Computed values

Q: What does PET-MAD-S 1.6 (machine-learned potential) give for W2MoO9 (space group Cmmm) (+0.75% shear strain between [001] and [010])?
A: The energy relative to the unstrained structure is 0.162 meV atom⁻¹ and the τ is 0.462 GPa.